Simulation summary

When the (10-11) surface of Ge5Si (P-62m) (8.8 Å film, hydrogen-capped) is calculated with HSEsol, the EA is 3.1 eV.

We ran DFT (PBEsol) on the (10-10) facet of ScGaAl2O6 (No. 164) (5.4 Å thick film) and found that its EA is 4.2 eV.

When the (100) facet of In2Ga3P4As (No. 44) (4.0 Å thick film) is calculated with r2SCAN meta-GGA, the EA is 3.8 eV.

When a sheet of CuGeO3 (C2/m) (2 layers) is calculated with r2SCAN meta-GGA (remark: not the ground state), the EA is 5.7 eV.

We ran DFT-LDA on a film, in (100) orientation, of InP (about 14 Å thick, with nitrogen in place of the outermost phosphorus) and found that its EA is 5.0 eV.

We ran r²SCAN+SOC on the (0001) facet of BiF3 (No. 165) (7.2 Å thick film) and found that its EA is 4.1 eV.

When the (100) facet of Ca2CdSb2 (No. 62) (10.7 Å thick film) is calculated with HSE06 hybrid DFT, the EA is 2.1 eV.

When the (001) facet of Fr5HF4 (No. 87) (12.3 Å thick film) is calculated with DFT (PBEsol), the EA is 0.7 eV.